Simulation summary

F on N's site with added H near the interface of Si3N4 on the polar faces of GaN, d = 1.2 Å into GaN, interface 1: Ga-polar GaN(0001)/Si3N4 by r²SCAN (remark: one site in one model; its depth differs with its charge; this method missed its lab check) => length of the N-H bond, charge +3 1.029 Å, N-H stretch harmonic vibrational frequency in the +3 charge state 3310 cm-1, anharmonic nitrogen-hydrogen stretching wavenumber, charge +3 3139 cm-1, harmonic N-D stretch wavenumber at charge state +3 2419 cm-1, anharmonically corrected N-D stretch wavenumber for charge state +3 2328 cm-1